DFT results

GGA-PBEsol gives Ti2SiGe [P-6m2, no. 187] ((11-20)-plane biaxial strain: -1%) a calculated band gap of 0.00 eV.
HSE06 gives ZnCdP4 [F222, no. 22] a calculated band gap of 1.56 eV.
HSE03 predicts that CaSrAsI [Pmm2, no. 25] ((001)-plane biaxial strain: +1%) has a calculated band gap of 1.12 eV.
r²SCAN predicts that PbSi2CGe2 [Cm, no. 8] (lattice parameters set to SnSi2CGe2 values) has a calculated band gap of 0.00 eV.
r²SCAN gives TiSiTe2 [Pmm2] (at 3 GPa) a calculated band gap of 0.00 eV.
LDA predicts that SnZnO2 [P4mm, no. 99] has a calculated band gap of 1.46 eV.
PBE0@PBE gives a sheet of GaS (isotropic in-plane strain of +1.5%) a calculated band gap of 3.64 eV.
GGA-PBE predicts that TiZrSr2O6 [Fm-3m, no. 225] has a calculated band gap of 2.51 eV.
In experiments on TiO2 (anatase, I41/amd), the band gap is 3.2 eV. HSE06 predicts that TiO2 [P42/nmc] has a calculated band gap of 3.91 eV.
In the lab, unstrained CuCaO2 (P4/mmm) shows a band gap of 1.5 eV. LDA predicts that infinite-layer CuCaO2 (biaxially strained by +3.6% in the (001) plane, cell otherwise fixed) has a calculated band gap of 0.00 eV.
PBEsol+D3(BJ)-ATM predicts that calcite-type CdCO3 ((10-10)-plane biaxial strain: -3.6%) has a calculated band gap of 2.92 eV.
rSCAN gives V2Ti3HfN6 [Pmm2, no. 25] a calculated band gap of 0.00 eV.
GGA-PBEsol predicts that Li2NbOsS6 [R-3] (at 8 GPa) has a calculated band gap of 0.00 eV.
HSE06@PBE predicts that PtH4 [I4_1md, no. 109] has a calculated band gap of 2.98 eV.
r²SCAN predicts that WAs2 [C2/m] (-2.4% biaxial strain in the (010) plane, other dimensions held) has a calculated band gap of 0.00 eV.
As measured, unstrained TaKO3 (cubic perovskite, Pm-3m) has a band gap of 3.65 eV (77 K, second of two analyses of same data, Faraday effect). r²SCAN gives cubic TaKO3 ((111)-plane biaxial strain: +2.4%) a calculated band gap of 2.38 eV.
GGA-PBE predicts that BeLiAs [P4/nmm, no. 129] (biaxially strained by +2.25% in the (110) plane, cell otherwise fixed) has a calculated band gap of 1.03 eV.
rev-vdW-DF2 predicts that Li2GeWSe6 [R3, no. 146] has a calculated band gap of 0.00 eV.
LDA predicts that Al2PBr [R-3m] (at 1.5 GPa) has a calculated band gap of 0.00 eV.
GGA-PBEsol gives C11b Ni2Ta (external pressure of 15 GPa) a calculated band gap of 0.00 eV.
GGA-PBEsol predicts that ilmenite-type ZnSiO3 [R-3, no. 148] has a calculated band gap of 3.91 eV.
rVV10 predicts that AlHf2Be2Sb [P-6m2, no. 187] ((0001)-plane biaxial strain: +0.8%) has a calculated band gap of 0.00 eV.
HSE06 gives Mg3Se2Te [P3m1] (-1.5% biaxial strain in the (0001) plane) a calculated band gap of 2.48 eV.
Measurements on unstrained TiN (rock-salt (B1), Fm-3m) find a band gap of 0 eV (a metal, no gap). PBE+D3(BJ)-ATM predicts that delta-TiN ((001)-plane biaxial strain: +0.75%) has a calculated band gap of 0.00 eV.
RPBE predicts that SnSi7 [Pm] (-0.5% biaxial strain in the (001) plane) has a calculated band gap of 0.00 eV.
GGA-PBE predicts that Ti3VSi2Ge2 [Pmmm] (at 8 GPa) has a calculated band gap of 0.00 eV.
GGA-PBEsol gives ZnCd3S2Se2 [Pm, no. 6] a calculated band gap of 0.77 eV.
rev-vdW-DF2 gives Re2Mo2SSe7 [P3m1, no. 156] (external pressure of 6 GPa) a calculated band gap of 0.00 eV.
GGA-PBEsol gives ZnMnHf [Ama2, no. 40] (lattice parameters set to TaMnZn values) a calculated band gap of 0.00 eV.
GW (G₀W₀@LDA) gives MoWSSe3 [P3m1, no. 156] (uniaxial strain ε = +1% along [11-20]) (remark: doubtful) a calculated band gap of 1.13 eV.
GGA-PBEsol predicts that Ti2PbBaO6 [I4/mmm, no. 139] (lattice parameters set to SrPbTi2O6 values) has a calculated band gap of 1.83 eV.
GW (G₀W₀@LDA) predicts that SnSiC2 [P-4m2] has a calculated band gap of 1.88 eV.